{"compound": "BaPbSn2O6 (barium lead tin oxide)", "space_group": "No. 25", "system": "(010) in-plane biaxial strain of -3%", "method": "DFT-PBEsol", "mean atomic volume [A^3/atom]": 13}
{"compound": "Ag3AsO3", "space_group": "No. 161", "system": "(0001) in-plane biaxial strain of +0.75%", "method": "DFT-HSE06", "theoretical E_g [eV]": 2.9}
{"compound": "ordered MnTa0.5Nb0.5O4", "space_group": "No. 3", "method": "DFT-PBEsol", "magnetic moment [μB per atom]": 0.7}
{"compound": "C6H6IP", "space_group": "No. 11", "system": "-1.6% axial strain in the [010] direction", "method": "HSE06+D3", "theoretical min. direct gap [eV]": 3.863}
{"compound": "aluminum niobate (AlNbO4)", "space_group": "No. 18", "system": "(100) in-plane biaxial strain of -1%", "method": "GW (G0W0 from r²SCAN)", "theoretical min. direct gap [eV]": 4.197}
{"compound": "BaHg2", "space_group": "C2/c", "system": "on the lattice of BaZn2", "method": "DFT-r2SCAN", "average DOS within approximately ±0.4 eV of the Fermi level [states/eV per atom]": 0.552}
{"compound": "Pu2O3", "space_group": "P-3m1", "method": "LDA+U", "remark": "doubtful", "average DOS within approximately ±0.2 eV of the Fermi level [states/eV per atom]": 0.709, "spin polarisation of the electronic states near the Fermi level [%]": 100}
{"compound": "ordered Ga0.6Al0.4P0.4Sb0.6", "space_group": "No. 119", "method": "revPBE0", "theoretical E_g [eV]": 1.6}